Simulation summary

We ran LDA on Ge2 S4 Sc2 Se1 (No. 156) (remark: doubtful: it includes the strain energy of another functional's geometry) and found that its ΔE_mix vs. P-3m1 Sc₂Ge₂Se₅ and P-3m1 Sc₂Ge₂S₅ is 13.94 meV/atom.